According to rev-vdW-DF2, the sublimation 1/2 Ga2(C3H7S)6(s) → GaC9H21S3(g) (C3H7S has SMILES CC(C)[S-]) (molecular crystal, space group P-1, Z = 1 per primitive cell, hypothetical packing taken from the Al analogue, ordered model of a disordered crystal) (remark: this method missed its lab check on differences between like compounds; probably too high, as the crystal has no thermal expansion or disorder) has a ΔS_subl (T = 298 K, P = 1 bar) of 260 J/(mol K).

At the r2SCAN+rVV10//rev-vdW-DF2 level, the decomposition of adsorbed SiBr3 to adsorbed SiBr2 and adsorbed Br on silicon-terminated HfSi(210) (indexed with b < c < a) (remark: not checked against measurements) shows a reaction energy relative to isolated adsorbed species, without coadsorbate interactions of -0.38 eV.

At the r2SCAN level, a single interstitial Ir atom in a-TiO2 (total cell charge +2, mean over cells of the lowest-energy site) (remark: a learned potential made the glass) shows an Ir Bader charge of 1.14 e and a total spin magnetic moment of 1 μ_B.

At the PBE0-D3(BJ)//ωB97X-D3(BJ) level, the gas-phase reaction W(NH2)2F4 + NH3 → W(NH2)3F3 + HF (remark: the same calculation in ωB97M-V missed its lab check on activation energies) shows a ΔH‡(298 K) relative to separated reactants on the singlet surface of 65.8 kJ/mol.

At the r2SCAN-D4/SMD//B3LYP-D4 level, Si-N bond breaking in silicon nitride (modeled by the cluster Si(NHSiH3)(NH2)2-NHSiH3) by an aqueous etchant of HF plus HCl (extra explicit H2O: 3, etchant: 1 mol/L, preassociated, mechanism: associative) (remark: this method missed its lab check) shows a ΔG(separated reactants → reactant complex) at 25 °C of -34.7 kJ/mol, a Gibbs energy of activation Δ‡G for TS1 measured from the isolated reactants (formation of the Si-F bond, 25 °C) of -13.4 kJ/mol, a ΔG of the first intermediate (adduct) vs. separated reactants at 25 °C of -106.5 kJ/mol, a Gibbs energy at 25 °C of the second transition state, where the silicon–oxygen bond forms, referenced to infinitely separated reactants of -59.8 kJ/mol, a second-intermediate free energy referenced to the free reactants (adduct, 25 °C) of -67.3 kJ/mol and a relative free energy of TS3 (2 H transfers, 25 °C, isolated reactants = 0) of -68.8 kJ/mol.

At the harmonic transition-state theory on RPBE//rev-vdW-DF2 level, the reaction RhCp(CO)2* → Rh(cyclo[CCHCHCHCH])(CO)2* + H* on Rh(100) (remark: an adsorbate's ring lies on the surface, and has nearly left its metal) shows a log10 kf(200 °C) in s⁻¹ of 10.3, a log10 kf(300 °C) in s⁻¹ of 10.8, a log10 kf(400 °C) in s⁻¹ of 11.2 and a common logarithm of the rate constant of the back reaction in s⁻¹ per site, at 300 °C and unit coverages of 3.8.

At the HSE06 level, Tc at the Ga position in GaP (charge -1, spin 1/2, about C3v symmetry, nucleus: P with 1 Tc at 2.33 Å and 3 Ga at 2.34 Å, 2.33 Å from the atom with the most spin) (remark: the isotropic part lacks core polarization) shows an isotropic hfcc a(³¹P) of 40.3 MHz and a ³¹P anisotropic hyperfine coupling constant b (A∥ = a + 2b) of 12.9 MHz.

According to r2SCAN+rVV10, the etch step CH3F(g) → CH3 (on 1 As) + F (on 1 Ga) (CH3F breaking its C-F bond) on pristine GaAs(110) (periodic slab with a lateral area of 1.35 nm²) has a dipole change Δμ per cell along the outward surface normal (TS minus starting surface) of 0.08 e Å and a Δμ⊥ per cell (initial surface → adsorbed products, outward positive) of -0.05 e Å.